A Ga atom (neighbours O at 1.88, 1.90, 1.94 and 1.97 Å; H at 1.74 Å; nearest metal Ga at 2.93 Å; 1.74 Å from the defect) at an O vacancy holding two H (charge 0; as two H on metals; the missing O was bonded to 3 Ga; nearest metals Ga at 1.7 Å, Ga at 1.9 Å, Ga at 2.1 Å, Zn at 2.9 Å and Ga at 3.0 Å) in amorphous Ga-Zn oxide (Ga:Zn = 5:1) was studied in r²SCAN (remark: not checked against measurements; a learned potential made the glass; with the core hole its sign may differ), where its initial-state ΔBE(Ga 1s) vs. the Ga mean in the defect-free film equals 0.19 eV and its ΔEB(Ga 1s, initial state) with respect to the same site in the defect-free cell equals 0.20 eV.
A Ga atom (with a share of the trapped electrons; neighbours O at 1.87, 1.91 and 1.91 Å; nearest metal In at 2.63 Å; 4.28 Å from the defect) at interstitial H (charge -1; as a hydroxyl; nearest metals Ga at 2.4 Å, In at 2.6 Å, Ga at 2.6 Å, Ga at 2.9 Å and In at 3.2 Å) in amorphous oxide of In and Ga in the atomic ratio 1:5 was studied in r²SCAN (remark: not checked against measurements; a learned potential made the glass; metals trap two of the electrons, and in HSE06 such forms are almost never as stable as charge +1; includes a lasting rearrangement of the glass; without the cell's charged background, about 0.2 eV higher per unit of positive charge; with the core hole its sign may differ), where its initial-state ΔBE(Ga 1s) vs. the Ga mean in the defect-free film equals -0.08 eV and its ΔEB(Ga 1s, initial state) with respect to the same site in the defect-free cell equals -0.18 eV.